{"formula": "CaSiSeO6", "sg": "P312", "xc": "GGA-PBEsol", "remark": "without LO-TO splitting", "top zone-centre optical mode [1/cm]": 763}